Computed values

According to WC, a neutral O vacancy defect (VO) (site 2 of 2) in Ag2 Fe2 O5 S2 Sr3 in I4/mmm, tetragonal (28-atom cell) (remark: not the ground state) has a DOS within ~0.4 eV of E_F of 0.303 states/eV per atom, a spin polarisation of the electronic states near the Fermi level of -55.16 %, a total spin moment m_s of the cell of 16.53 Bohr magnetons and a maximum site-projected spin moment of 3.497 Bohr magnetons.
At the GGA-PBEsol level, neutral Ba on the Sr site (BaSr) in Ba1 Pt1 Sr1 Zn1 in R3m, rhombohedral (28-atom cell) shows a DOS within ~0.4 eV of E_F of 0.732 states/eV per atom.
According to DFT-LDA, CuPS in Pnma has a DOS within ~0.4 eV of E_F of 0.104 states/eV per atom.
According to SOGGA11, ordered Ba0.5Sr0.5Cd in R3m, rhombohedral has a DOS within ~0.4 eV of E_F of 0.932 states/eV per atom.
At the r²SCAN+SOC level, a neutral Pd vacancy defect (VPd) (site 2 of 4) in In2 La1 Pd9 in P4/mmm, tetragonal (24-atom cell) shows a DOS within ~0.4 eV of E_F of 0.508 states/eV per atom.
According to HSE, SnGe5Si2 in P3m1 has a DOS within ~0.4 eV of E_F of 0.044 states/eV per atom.
According to r²SCAN+D3(BJ), AsP3 in R3m has a DOS within ~0.4 eV of E_F of 0.176 states/eV per atom.
At the TPSS level, a neutral Si vacancy (site 1 of 2) in MgRh2Zn3Si2 in P3m1 (32-atom cell) shows a DOS within ~0.4 eV of E_F of 0.300 states/eV per atom.
According to r²SCAN, Se substituting for P (8-fold site) in Zr3Pd4P4 in Immm (1 in 12) has a DOS within ~0.4 eV of E_F of 0.373 states/eV per atom.
According to r²SCAN, Ba replacing Ca (BaCa) in As2 Ca1 Ta1 in R-3m, rhombohedral (1 in 7) has a DOS within ~0.4 eV of E_F of 0.416 states/eV per atom.
According to HSE, Ga3 Ni1 Sr1 in I4mm, tetragonal has a DOS within ~0.4 eV of E_F of 0.386 states/eV per atom.
According to GGA-PBEsol, a neutral U vacancy in UIrSi3 in I4mm (25-atom cell) has a DOS within ~0.4 eV of E_F of 1.181 states/eV per atom, a spin polarisation of the electronic states near the Fermi level of 64.75 %, a total spin moment m_s of the cell of 7.783 Bohr magnetons and a maximum site-projected spin moment of 1.736 Bohr magnetons.
At the optB88-vdW level, Mo1 P2 in Cmc21, orthorhombic shows a DOS within ~0.4 eV of E_F of 0.181 states/eV per atom.
At the WC level, Ba1 Ga4 Pd3 in P4/mmm, tetragonal shows a DOS within ~0.4 eV of E_F of 0.461 states/eV per atom.
According to r²SCAN, Lu1 Pd2 Si1 in Pnma, orthorhombic has a DOS within ~0.4 eV of E_F of 0.357 states/eV per atom.
At the HSE level, a neutral native Ni interstitial (Ni_i) in Bi8 Ni3 Y4 in P-4m2, tetragonal (30-atom cell) shows a DOS within ~0.4 eV of E_F of 0.433 states/eV per atom.
At the MS1 level, a neutral C vacancy (site 1 of 2) in Hf8C3N3 in P-1 (28-atom cell) shows a DOS within ~0.4 eV of E_F of 0.447 states/eV per atom.
According to HSE, Cu substituting for Fe in BaFeAl3 in Pm-3m (1 in 7) has a DOS within ~0.4 eV of E_F of 0.308 states/eV per atom.
According to OFR2, Ba3Fe2PbO9 in P-3m1 has a DOS within ~0.4 eV of E_F of 0.184 states/eV per atom, a spin polarisation of the electronic states near the Fermi level of 9.18 % and a maximum site-projected spin moment of 3.159 Bohr magnetons.
According to SOGGA, Mn6BSi2 in P-62m has a DOS within ~0.4 eV of E_F of 0.947 states/eV per atom, a spin polarisation of the electronic states near the Fermi level of 39.01 % and a maximum site-projected spin moment of 1.985 Bohr magnetons.
According to GGA-PBEsol, a neutral La vacancy defect (VLa) (13-fold site) in La2 Mg1 Y1 in C2/m, monoclinic (32-atom cell) has a DOS within ~0.4 eV of E_F of 1.250 states/eV per atom.
At the GGA-PBEsol level, a neutral Pt vacancy defect (VPt) (site 1 of 3) in Ge4 Ni1 Pt5 in Amm2, orthorhombic (30-atom cell) shows a DOS within ~0.4 eV of E_F of 0.395 states/eV per atom.
According to GGA-PBEsol, neutral Ru on the Fe site (RuFe) in Fe1 La2 Ru1 Si4 in Amm2, orthorhombic (32-atom cell) has a DOS within ~0.4 eV of E_F of 0.563 states/eV per atom.
According to GGA-PBEsol, In replacing Sc (InSc) (site 1 of 3) in S8 Sc5 Y3 in R-3m, rhombohedral (1 in 10) has a DOS within ~0.4 eV of E_F of 0.454 states/eV per atom.
According to HSE12s, B4 Os1 Pu1 in Cmmm, orthorhombic (remark: not the ground state) has a DOS within ~0.4 eV of E_F of 0.100 states/eV per atom, a spin polarisation of the electronic states near the Fermi level of 6.02 % and a maximum site-projected spin moment of 4.471 Bohr magnetons.
At the rev-vdW-DF2 level, Ga2 Mg1 Rh4 Zn1 in P4/mmm, tetragonal shows a DOS within ~0.4 eV of E_F of 0.309 states/eV per atom.
At the BEEF-vdW level, Pt replacing Ir (PtIr) in Ir1 Ni2 Rh1 in I-4m2, tetragonal (1 in 9) shows a DOS within ~0.4 eV of E_F of 1.536 states/eV per atom.
At the r²SCAN level, Co3 Cu2 in Cm, monoclinic shows a DOS within ~0.4 eV of E_F of 0.747 states/eV per atom, a spin polarisation of the electronic states near the Fermi level of -63.88 % and a maximum site-projected spin moment of 1.959 Bohr magnetons.
At the r²SCAN level, Ca2 Ir1 La2 in P2/m, monoclinic shows a DOS within ~0.4 eV of E_F of 0.882 states/eV per atom.
At the r²SCAN+SOC level, Hg replacing Al (HgAl) in Al1 C2 Ta3 in P63/mmc, hexagonal (25% Hg) shows a DOS within ~0.4 eV of E_F of 0.286 states/eV per atom.
At the optB88-vdW level, Fe2 Nb2 Y1 in I4/mmm, tetragonal shows a DOS within ~0.4 eV of E_F of 0.780 states/eV per atom.
At the GAM level, Ge2 Mg2 Y1 in I4/mmm, tetragonal shows a DOS within ~0.4 eV of E_F of 0.405 states/eV per atom.